DFT results

With r2SCAN molecular dynamics, we obtain for one impact of a neutral 25 eV Ar atom on bare Si(100), with buckled dimers (p(2×2)) (incident along the normal, aimed at a point 0.1 Å from the middle of the widest gap between the top atoms, on a line that passes 2.00 Å from Si 1.4 Å below the top and 0.10 Å from Si 2.7 Å below the top, slab at 0 K) (remark: one trajectory, not a mean) a nearest approach of the impinging particle to any silicon atom of 1.60 angstrom and an energy of the most energetic Si recoil in the target of 12.77 eV.